{"formula": "Rh4GeSi3", "sg": "Pm, monoclinic", "xc": "DFT-r2SCAN", "unscreened Drude plasma energy [eV]": 2.58, "minimum unscreened plasma energy over polarizations [eV]": 1.29, "lowest plasmon energy ħω_pl [eV]": 21.14, "solar absorptance α_s (opaque) [%]": 55, "visible light transmission (VLT) through a 10 nm film [%]": 23, "width of the hyperbolic region [eV]": 0.44}